Calculated properties

Zr2CuSi4 (Cmcm), (001) surface, 7.3 Å film
functional: DFT-HSE06
remark: doubtful: it includes the strain energy of another functional's geometry
surface energy: 1.90 J/m²

Ni3Cu4(100) slab (C2/m, no. 12), slab thickness = 4.1 Å
functional: MEAM (force field)
surface energy: 1.43 J/m²